With HSE06, we obtain for a (010)-oriented surface of TiWNi$_2$Si$_2$ (titanium tungsten nickel silicide) (space group P2$_1$/m, #11) (film thickness 9.0 Å) a DOS within ~0.2 eV of E$_F$ of 0.390 states/eV per atom.
With PET-OMat-S (machine-learned potential), we obtain for Cr$_2$AgS$_4$ (chromium silver sulfide) (space group C2/m, #12) a volume per atom of 18.5 Å³ per atom.
With PBEsol, we obtain for the P$_{S}$ defect (site 1 of 3) in Zn$_3$Cd$_5$S$_3$Se$_5$ (space group P3m1, #156) (on 1 of 9 sublattice sites) a substitution energy E$_{sub}$ of 2.01 eV.
Calculations on the (110) intermetallic Ir$_2$ZnGa surface (space group P4/mmm, #123) (film thickness 10.6 Å) with TM (remark: doubtful: it includes the strain energy of another functional's geometry) yield a γ$_{surf}$ of 2.35 J m-2.
Calculations on intermetallic ZrAuIn (space group F$\bar{4}$3m, #216) with r2SCAN yield a formation energy of -0.62 eV/atom.
With SevenNet-l3i5 (machine-learned potential), we obtain for intermetallic Nb$_5$W$_4$ (space group I4/mmm, #139) a K$_0$ of 209 GPa.
With HSE06, we obtain for intermetallic Mn$_2$Co$_8$Al$_5$In (space group P2/m, #10) a calculated E$_g$ of 0.00 eV.
With PBEsol, we obtain for the (010) surface of Ta2Nb7 (space group C2/m) (7.0 Å film) a WF of 4.73 eV.
Calculations on the (100) surface of CaMgGe (space group Pnma) (7.4 Å film) with r2SCAN+rVV10 yield an ionization energy of 2.07 eV.
With LDA, we obtain for a two-dimensional (2D) nanosheet of Ge$_2$SnF$_8$ (space group C2/m, #12) (3 ML) an electron affinity of 4.06 eV.
With PBEsol, we obtain for the (100) intermetallic MnCo$_3$ surface (space group I4/mmm, #139) (film thickness 6.9 Å) an average nearest-neighbor distance of 2.396 Å, a distance between the top and bottom atomic planes of the slab of 5.596 Å and a shortest interatomic distance d$_{min}$ of 2.347 Å.
With PBEsol, we obtain for the (101) intermetallic La$_2$NiGa$_{10}$ surface (space group I4/mmm, #139) (film thickness 12.7 Å) a calculated E$_g$ of 0.00 eV.
Calculations on LiMgPtSb (space group F-43m) with PBEsol yield a volume per atom of 16.8 Å³ per atom.
Calculations on Sr$_2$PdNi$_3$As$_4$ (strontium palladium nickel arsenide) (space group P$\bar{4}$m2, #115) with r2SCAN yield a formation energy of -0.74 eV/atom.
With vdW-DF-cx, we obtain for the neutral v$_{Si}$ defect (3-fold site) in Ge$_2$Si$_3$C$_3$ (space group Amm2, #38) (32 atoms per supercell, pure elements as reference) (remark: doubtful: it includes the strain energy of another functional's geometry) a formation energy E$_f$ of -1.00 eV.
With HSE06, we obtain for Cd$_5$PbS$_3$Se$_3$ (space group Cm, #8) a calculated width of the largest electronic gap close to E$_F$ of 1.642 eV and a calculated energy gap between occupied and unoccupied states of 1.642 eV.
Calculations on a (0001)-oriented surface of InCrO$_3$ (indium chromium oxide) (space group R$\bar{3}$, #148) (film thickness 9.4 Å) with HSE06 yield a calculated E$_g$ of 2.93 eV.
With HSE12s, we obtain for hexagonal diamond Si (space group P63/mmc) a calculated minimum direct band gap of 1.680 eV. As measured, Si (phase not stated) has a smallest direct gap of 3.4 eV (4.2 K, at Γ point).
Calculations on the (11$\bar{2}$0) intermetallic LaAg$_2$Zn surface (space group R$\bar{3}$m, #166) (film thickness 6.9 Å) with rev-vdW-DF2 yield a WF of 3.72 eV.
Calculations on P substituting for As (site 3 of 3) in Ca2NbNi3As4 (space group C222) (1 in 12) with TM (remark: doubtful: it includes the strain energy of another functional's geometry) yield a substitution energy E$_{sub}$ of -0.34 eV.
With r2SCAN+D3(BJ), we obtain for the (101) surface of Zr2Ta2Rh (space group I4/mmm) (13.0 Å film) a DOS within ~0.2 eV of E$_F$ of 0.903 states/eV per atom.
Calculations on the Te$_{Ti}$ defect in 1T-titanium diselenide (on 1 of 9 sublattice sites) with vdW-DF2 yield a DOS within ~0.4 eV of E$_F$ of 0.342 states/eV per atom.
Calculations on the Hf$_{Cu}$ defect in stannite CZGSe (space group I$\bar{4}$2m, #121) (on 1 of 8 sublattice sites) with BEEF-vdW yield a substitution energy E$_{sub}$ of -0.38 eV.
Calculations on the (010) intermetallic AgAl$_3$ surface (space group Pmmn, #59) (film thickness 8.0 Å) with HSE06 (remark: doubtful: it includes the strain energy of another functional's geometry) yield a γ$_{surf}$ of 1.06 J m-2.